Calculated properties

1. CdTe, Liᵢ diffusion, q = +1: HSE06 (remark: this method missed its lab check) energy barrier for migration in three dimensions 0.30 eV
2. MoS2 [P63/mmc], V migration by the interstitial mechanism, bulk 2H, charge +2, unpaired electrons: 3: r²SCAN (remark: r2SCAN's barrier changed by -0.14 eV from the smaller supercell to the larger, so it may not be converged in the cell's size) E_mig within the (0 0 1) plane 1.30 eV